Calculated properties

β-Ti3Au (Pm-3n, cubic), substitutional Na on the Au site, 1 in 8 by r2SCAN => density of states within about 0.4 eV of the Fermi level 1.051 states/eV per atom
orthorhombic Sr3InAlSi2 (010) (Imm2, orthorhombic), 9.5 Å film by PET-MAD-S 1.6 (machine-learned potential) => surface energy 0.88 J/m2
cubic NaBa4B3N6 (Im-3m, cubic), neutral Ba self-interstitial, 28-atom cell, from the pure elements by WC (remark: doubtful: it includes the strain energy of another functional's geometry) => formation energy 4.64 eV
orthorhombic K2SiAs2 (Ibam, orthorhombic), substitutional Ga on the Si site, 1 in 10 by HSE06 (remark: doubtful: the k-mesh, or the interpolation on it, may be too coarse) => substitution energy 0.52 eV
Co2PtNi3 (R-3m) by PET-OMat-S (machine-learned potential) => elastic constant C44 66.73 GPa, Poisson's ratio (Hill average) 0.305, longitudinal speed of sound in a polycrystal 5.224 km/s, transverse speed of sound in a polycrystal 2.765 km/s, elastic Debye temperature 405.0 K
IrRh3 (I4/mmm), (100) surface, 7.6 Å film by rev-vdW-DF2 (remark: doubtful: it includes the strain energy of another functional's geometry) => surface energy 3.01 J/m2
YAgSe2 (P-421m), (001) surface, 8.6 Å film by TASK => ionization potential 5.66 eV
tetragonal Hf2RuGe2 (100) (P4/mbm, tetragonal), 9.6 Å film by HSE06 => computed band gap 0.00 eV
ScIrGa (Pnma), (100) surface, 12.6 Å film by PBEsol => work function 3.20 eV
monoclinic PbCdSn2S4 (Pm, monoclinic) by r2SCAN+rVV10 => volume 24.0 Å³/atom
monoclinic Rb2Na3Br5 (C2/m, monoclinic), neutral vacancy on the Br sublattice (next to 4 Na), 30-atom cell by PBEsol => net spin moment of the cell 1 μB, largest spin moment on one atom 0.054 μB
Sc3RuGa3Ge2 (P31m) by r2SCAN => lattice constant a 6.665 Å, lattice constant c 4.061 Å
monoclinic BaBiSb (C2/c, monoclinic) by HSE06 => volume 34.5 Å³/atom
cubic Ti4C3N (Pm-3m, cubic), neutral vacancy on the Ti sublattice (next to 6 C), 32-atom cell, from the pure elements by PBEsol => formation energy 8.38 eV
rhombohedral PbRu2ZrO6 (R3, rhombohedral), neutral vacancy on the Pb sublattice, 40-atom cell by HSE06 => density of states within about 0.4 eV of the Fermi level 0.127 states/eV per atom, spin polarisation near the Fermi level -95.32 %, net spin moment of the cell 10 μB, largest spin moment on one atom 1.250 μB
rhombohedral Mg4AuSn (R-3m, rhombohedral) by r2SCAN => lattice constant a 4.641 Å, lattice constant c 22.94 Å
cubic Ti2MoCu (110) (Fm-3m, cubic), 6.5 Å film by r2SCAN => surface energy 2.25 J/m2
orthorhombic CuGe2As3 (010) (Imm2, orthorhombic), 5.9 Å film by r2SCAN+SOC => computed band gap 0.00 eV
orthorhombic trinickel aluminide (001) (Pmmn, orthorhombic), 8.6 Å film by HSEsol => computed band gap 0.00 eV [observed: bulk Ni3Al (Cu3Au type, Pm-3m): band gap 0 eV (a metal, no gap)]
Pm2O3 (P-3m1), neutral O vacancy (4-fold site), 30-atom cell, O-rich by revTPSS (remark: doubtful: it includes the strain energy of another functional's geometry) => formation energy 6.37 eV
orthorhombic Ti3Sn (010), 15.6 Å film by r2SCAN => surface energy 1.67 J/m2
NiSe (R-3m), sheet, 3 layers by r2SCAN+D3(BJ) => density of states within about 0.2 eV of the Fermi level 0.744 states/eV per atom
tetragonal CsRbPdH4 (P-4n2, tetragonal) by SCAN (remark: doubtful: it includes the strain energy of another functional's geometry) => energy of mixing from Cs2PdH4 and Rb2PdH4 in the P42/mnm structure 7.250 meV/atom
TeP2O6Cl2 (P-3) by HLE16 => hole mass (harmonic mean over directions) 3.069 m_e